At the PET-OMat-S (machine-learned potential) level, Co₂MnSb (#225) (using the Co₂MnGa cell parameters) shows a lowest optical phonon at the zone centre (negative if imaginary) of 248.3 cm⁻¹.

At the PET-OMAD-S (machine-learned potential) level, Si₄TaTi₂Zr (#6) shows a lowest optical phonon at the zone centre (negative if imaginary) of 125.2 cm⁻¹.

According to r2SCAN, CaGa₃LiRu (#160) (-1.5% equibiaxial strain in (0001)) has a lowest optical phonon at the zone centre (negative if imaginary) of 115.1 cm⁻¹.

According to r2SCAN, Ag4Pd4Ge (I4/mmm) (on the lattice of Cu4Ag4Ge) has a lowest optical phonon at the zone centre (negative if imaginary) of 98.73 cm⁻¹.

According to r2SCAN, NiTi₃ (#123) has a lowest optical phonon at the zone centre (negative if imaginary) of 156.8 cm⁻¹.

According to MACE-MPA-0 (machine-learned potential), BiHgOS (#5) has a lowest optical phonon at the zone centre (negative if imaginary) of 15.35 cm⁻¹.

At the HSE06 level, MgPb₃SeTe₃ (#38) shows a lowest optical phonon at the zone centre (negative if imaginary) of 27.62 cm⁻¹.

At the SG4 level, C15 Cr₂Zr shows a lowest optical phonon at the zone centre (negative if imaginary) of 190.0 cm⁻¹.

At the PBEsol level, ordered Hg₀.₅Mg₀.₅S₀.₂₅Te₀.₅Se₀.₂₅ (#38) (using the Cd₂Mg₂STe₂Se cell parameters) shows a lowest optical phonon at the zone centre (negative if imaginary) of 18.84 cm⁻¹.

According to r2SCAN, Cd₂MgO₆W (#146) (2.5 GPa) has a lowest optical phonon at the zone centre (negative if imaginary) of 32.65 cm⁻¹, a mean electronic relative permittivity of 4.931, a long-wavelength refractive index (mean over directions) of 2.221 and a birefringence (extraordinary less ordinary index) of -0.031.

According to MACE-MPA-0 (machine-learned potential), SnZn4S5 (Imm2) has a lowest optical phonon at the zone centre (negative if imaginary) of 35.98 cm⁻¹.

According to HSE06, AgGeLaSr (#216) has a lowest optical phonon at the zone centre (negative if imaginary) of 74.94 cm⁻¹.